DFT results

compound; method; remark; result
one Cu atom replacing one Al atom 2.8 Å under the Al-terminated (100) face of RuAl; BEEF-vdW on rescaled rev-vdW-DF2 geometries; the same calculation in rev-vdW-DF2 missed its lab check on pure metals; "substitution energy (Cu taken from solid Cu, Al returned to solid Al) 2.12 eV; segregation energy (from the like site 5.8 Å deep, negative if this site is favored) -0.24 eV"
single aluminum atom substituted into the copper lattice 2.1 Å beneath the (111) face; r2SCAN+rVV10 on rescaled rev-vdW-DF2 geometries; the same calculation in rev-vdW-DF2 missed its lab check on pure metals; "substitution energy (Al taken from solid Al, Cu returned to solid Cu) -0.66 eV; segregation energy (from the like site 4.1 Å deep, negative if this site is favored) 0.06 eV"